DFT results

amorphous InGaZnO4 (cooled at 3 K/ps), Zn atom (bonded to 4 O at 1.88 to 2.02 Å), defect-free, quenched sample 4 by LAK on r2SCAN geometries (remark: such values missed their lab check; a learned potential made the glass) => ⁶⁷Zn quadrupole coupling constant (C_Q) -19.5 MHz